Calculations on B-site Be in Ba2Ca(BO3)2 [C2/m] with r²SCAN with HSE06 band edges (remark: further charges may be stable) yield a photoluminescence linewidth at room temperature for recombination of a conduction-band electron with the defect in charge state 0 of 0.72 eV. With r²SCAN with HSE06 band edges, we obtain for O vacancy in CaGeO3 perovskite [Pnma] (site 8d at 0.21 0.54 0.71) an emission bandwidth at room temperature for hole capture by a center of charge +1 of 0.67 eV. Calculations on an O self-interstitial in scandium aluminate perovskite [Pnma] with r²SCAN with HSE06 band edges (remark: further charges may be stable) yield a photoluminescence linewidth at room temperature for recombination of a conduction-band electron with the defect in charge state -1 of 0.93 eV. With DD-RSH-CAM, we obtain for Al-site Zr in YAG (YAG) [Ia-3d] (Wyckoff position 16a (0, 0, 0)) (remark: further charges may be stable) an emission bandwidth at room temperature for hole capture by a center of charge 0 of 0.75 eV.